Computed values

1. AlNa₃P₂ (space group Ibam, no. 72), temperature: 300: Boltzmann equation in PET-MAD, on a structure that the potential relaxed and DFT didn't Tr(κL)/3 at 300 K (BTE, ML interatomic potential) 1.46 W/(m K), highest principal lattice thermal conductivity at 300 K from the Peierls–Boltzmann equation with a machine-learned force field 1.90 W/(m K), lowest directional lattice thermal conductivity at 300 K from the Boltzmann transport equation with a machine-learning interatomic potential 1.23 W/(m K), κL,max/κL,min at 300 K (MLIP, BTE) 1.55, average isotopically pure lattice thermal conductivity at 300 K (BTE, machine-learning potential) 1.46 W/(m K), avg. phonon linewidth/frequency (300 K, BTE, ML potential) 5.0 %